Crystal & Space group & Case & Theory & Result \\
\hline
InGaZnO$_4$ (indium gallium zinc oxide) & P2/m & defect pair of an O monovacancy and a Ga monovacancy, Ga and Zn ordered in rows, charge 0, spin 1/2, on the O site with 2 Ga and 2 Zn at a mean 1.99 Å, about C1 symmetry, nucleus: O with 3 In at 2.10 to 2.11 Å, 3.1 Å from the atom with the most spin & HSE06 hybrid DFT & isotropic hyperfine parameter a for ¹⁷O -5.83 MHz; ¹⁷O dipolar hyperfine coupling T (A∥ = a$_{iso}$ + 2T) -4.61 MHz; ¹⁷O C$_Q$ 3.07 MHz; EFG asymmetry (V$_{xx}$ − V$_{yy}$)/V$_{zz}$ 0.08; spin-up minus spin-down electron count in the atom's Voronoi cell 0.025 electrons; spin-up minus spin-down s occupation in the atom's PAW sphere 0.001 electrons \\
monoclinic HfO2 & P21/c & interstitial O, charge +1, spin 1/2, about C1 symmetry, nucleus: O with 3 Hf at 2.07 to 2.13 Å and 1 O at 2.20 Å, 2.2 Å from the atom with the most spin & HSE06 hybrid DFT & ¹⁷O A-tensor eigenvalue of smallest magnitude -0.47 MHz; ¹⁷O principal hyperfine coupling constant (middle by magnitude) -0.83 MHz; largest-magnitude principal value of the ¹⁷O hyperfine tensor -103 MHz; core-polarisation term of the isotropic ¹⁷O HFCC 29.0 MHz \\